Calculations on SrCoN3 [Cmcm] with r2SCAN yield a principal EFG component V_zz at the Sr site of 3.90 ×10²¹ V/m², a Sr-site field-gradient asymmetry parameter of 0.43, a size of the Sr NMR quadrupolar coupling C_Q of 28.8 MHz, a Sr NQR frequency ν_NQR (highest line) of 4.72 MHz, a principal EFG component V_zz at the Co site of -1.89 ×10²¹ V/m² and a Co-site field-gradient asymmetry parameter of 0.01. With r2SCAN, we obtain for YScPd2 [P4/mmm] a principal EFG component V_zz at the Y site of -3.15 ×10²¹ V/m², an Y-site field-gradient asymmetry parameter of 0.00, a principal EFG component V_zz at the Sc site of 1.03 ×10²¹ V/m², a Sc-site field-gradient asymmetry parameter of 0.00, a size of the Sc NMR quadrupolar coupling C_Q of 5.47 MHz and a Sc NQR frequency ν_NQR (highest line) of 1.17 MHz. With r2SCAN, we obtain for Sc3MgIn2 [C2/m] a principal EFG component V_zz at the Mg site of -0.08 ×10²¹ V/m², a Mg-site field-gradient asymmetry parameter of 0.54, a size of the Mg NMR quadrupolar coupling C_Q of 0.379 MHz and a Mg NQR frequency ν_NQR (highest line) of 0.108 MHz. With r²SCAN+rVV10, we obtain for Ba2SnGeN [P21/m] a principal EFG component V_zz at the N site of 3.61 ×10²¹ V/m², a N-site field-gradient asymmetry parameter of 0.50, a size of the N NMR quadrupolar coupling C_Q of 1.79 MHz and a N NQR frequency ν_NQR (highest line) of 1.56 MHz. Calculations on TlPaTeO6 [P-31c] with r2SCAN yield a principal EFG component V_zz at the O site of 9.52 ×10²¹ V/m², an O-site field-gradient asymmetry parameter of 0.04, a size of the O NMR quadrupolar coupling C_Q of 5.89 MHz and an O NQR frequency ν_NQR (highest line) of 1.77 MHz. Calculations on NaErGeO4 [Pnma] with r2SCAN yield a principal EFG component V_zz at the Na site of 1.30 ×10²¹ V/m², a Na-site field-gradient asymmetry parameter of 0.46, a size of the Na NMR quadrupolar coupling C_Q of 3.27 MHz, a Na NQR frequency ν_NQR (highest line) of 1.69 MHz, a principal EFG component V_zz at the Ge site of 6.17 ×10²¹ V/m² and a Ge-site field-gradient asymmetry parameter of 0.94. Calculations on C8H5F [P21] with r²SCAN+rVV10 yield a principal EFG component V_zz at the F site of 27.4 ×10²¹ V/m² and a F-site field-gradient asymmetry parameter of 0.19. Calculations on AgZr2TeO8 [C2/m] with r2SCAN yield a principal EFG component V_zz at the Te site of -6.31 ×10²¹ V/m² and a Te-site field-gradient asymmetry parameter of 0.67. Calculations on RbSi2O4(OH) [Pna21] with r2SCAN yield a principal EFG component V_zz at the Rb site of 4.45 ×10²¹ V/m², a Rb-site field-gradient asymmetry parameter of 0.67, a size of the Rb NMR quadrupolar coupling C_Q of 14.4 MHz, a Rb NQR frequency ν_NQR (highest line) of 7.71 MHz, a principal EFG component V_zz at the H site of 1.18 ×10²¹ V/m² and a H-site field-gradient asymmetry parameter of 0.14. Calculations on calcium vanadate fluoride [P63/m] with r2SCAN yield a principal EFG component V_zz at the V site of -2.27 ×10²¹ V/m², a V-site field-gradient asymmetry parameter of 0.90, a size of the V NMR quadrupolar coupling C_Q of 2.85 MHz, a V NQR frequency ν_NQR (highest line) of 0.558 MHz, a principal EFG component V_zz at the F site of -2.34 ×10²¹ V/m² and a F-site field-gradient asymmetry parameter of 0.00. With r2SCAN, we obtain for Y5InSn2 [I4/mcm] a principal EFG component V_zz at the In site of -0.79 ×10²¹ V/m², an In-site field-gradient asymmetry parameter of 0.00, a size of the In NMR quadrupolar coupling C_Q of 14.8 MHz, an In NQR frequency ν_NQR (highest line) of 2.47 MHz, a principal EFG component V_zz at the Sn site of 9.43 ×10²¹ V/m² and a Sn-site field-gradient asymmetry parameter of 0.69. Calculations on Ba2NiUS5 [Cmc21] with r²SCAN+rVV10 yield a principal EFG component V_zz at the Ni site of 11.2 ×10²¹ V/m², a Ni-site field-gradient asymmetry parameter of 0.46, a size of the Ni NMR quadrupolar coupling C_Q of 44.0 MHz and a Ni NQR frequency ν_NQR (highest line) of 22.8 MHz. With r2SCAN, we obtain for Ta3Rh [Pm-3n] a principal EFG component V_zz at the Ta site of 17.9 ×10²¹ V/m², a Ta-site field-gradient asymmetry parameter of 0.00, a size of the Ta NMR quadrupolar coupling C_Q of 1372 MHz, a Ta NQR frequency ν_NQR (highest line) of 294 MHz and a principal EFG component V_zz at the Rh site of 0.00 ×10²¹ V/m². Calculations on Y2Pd5Ga [I4mm] with r2SCAN yield a principal EFG component V_zz at the Y site of 2.88 ×10²¹ V/m², an Y-site field-gradient asymmetry parameter of 0.25, a principal EFG component V_zz at the Ga site of 3.10 ×10²¹ V/m², a Ga-site field-gradient asymmetry parameter of 0.00, a size of the Ga NMR quadrupolar coupling C_Q of 12.8 MHz and a Ga NQR frequency ν_NQR (highest line) of 6.41 MHz. Calculations on BaMgSnAs2 [Cmc21] with r²SCAN+rVV10 yield a principal EFG component V_zz at the Ba site of -7.59 ×10²¹ V/m², a Ba-site field-gradient asymmetry parameter of 0.94, a size of the Ba NMR quadrupolar coupling C_Q of 43.3 MHz, a Ba NQR frequency ν_NQR (highest line) of 24.7 MHz, a principal EFG component V_zz at the Mg site of 0.43 ×10²¹ V/m² and a Mg-site field-gradient asymmetry parameter of 0.28. Calculations on Cu2NiPS4 [I-4] with r2SCAN yield a principal EFG component V_zz at the S site of 17.5 ×10²¹ V/m², a S-site field-gradient asymmetry parameter of 0.05, a size of the S NMR quadrupolar coupling C_Q of 29.3 MHz and a S NQR frequency ν_NQR (highest line) of 14.7 MHz. With r2SCAN, we obtain for Sr2Ni5Ga4 [Fmmm] a principal EFG component V_zz at the Sr site of -4.86 ×10²¹ V/m², a Sr-site field-gradient asymmetry parameter of 0.80, a size of the Sr NMR quadrupolar coupling C_Q of 35.8 MHz, a Sr NQR frequency ν_NQR (highest line) of 5.65 MHz, a principal EFG component V_zz at the Ga site of -8.28 ×10²¹ V/m² and a Ga-site field-gradient asymmetry parameter of 0.43. With r²SCAN+rVV10, we obtain for CaScSb [P4/nmm] a principal EFG component V_zz at the Ca site of -2.02 ×10²¹ V/m², a Ca-site field-gradient asymmetry parameter of 0.33, a size of the Ca NMR quadrupolar coupling C_Q of 1.99 MHz, a Ca NQR frequency ν_NQR (highest line) of 0.422 MHz, a principal EFG component V_zz at the Sc site of -1.52 ×10²¹ V/m² and a Sc-site field-gradient asymmetry parameter of 0.87. Calculations on GeTa3(PO4)6 [R3] with r2SCAN yield a principal EFG component V_zz at the Ge site of 0.178 ×10²¹ V/m², a Ge-site field-gradient asymmetry parameter of 0.00, a size of the Ge NMR quadrupolar coupling C_Q of 0.842 MHz and a Ge NQR frequency ν_NQR (highest line) of 0.140 MHz. Calculations on UNb2O6 [C2/m] with r²SCAN+U yield a principal EFG component V_zz at the Nb site of -1.99 ×10²¹ V/m², a Nb-site field-gradient asymmetry parameter of 0.33, a size of the Nb NMR quadrupolar coupling C_Q of 15.4 MHz and a Nb NQR frequency ν_NQR (highest line) of 2.54 MHz. With r2SCAN, we obtain for Sr2MnRh4Sb3 [P-4m2] a principal EFG component V_zz at the Sr site of 1.27 ×10²¹ V/m², a Sr-site field-gradient asymmetry parameter of 0.13, a size of the Sr NMR quadrupolar coupling C_Q of 9.39 MHz, a Sr NQR frequency ν_NQR (highest line) of 1.56 MHz, a principal EFG component V_zz at the Mn site of 2.58 ×10²¹ V/m² and a Mn-site field-gradient asymmetry parameter of 0.00. With r2SCAN, we obtain for LiSrAs [Pnma] a principal EFG component V_zz at the Li site of -0.061 ×10²¹ V/m², a Li-site field-gradient asymmetry parameter of 0.25, a size of the Li NMR quadrupolar coupling C_Q of 0.059 MHz, a Li NQR frequency ν_NQR (highest line) of 0.030 MHz, a principal EFG component V_zz at the Sr site of 2.86 ×10²¹ V/m² and a Sr-site field-gradient asymmetry parameter of 0.10. Calculations on TaRu2 [Cmmm] with r2SCAN yield a principal EFG component V_zz at the Ta site of 2.27 ×10²¹ V/m², a Ta-site field-gradient asymmetry parameter of 0.73, a size of the Ta NMR quadrupolar coupling C_Q of 174 MHz and a Ta NQR frequency ν_NQR (highest line) of 35.2 MHz. With r2SCAN, we obtain for La2Ni3IrGe4 [P-4m2] a principal EFG component V_zz at the La site of -2.16 ×10²¹ V/m², a La-site field-gradient asymmetry parameter of 0.24, a size of the La NMR quadrupolar coupling C_Q of 10.7 MHz and a La NQR frequency ν_NQR (highest line) of 2.29 MHz.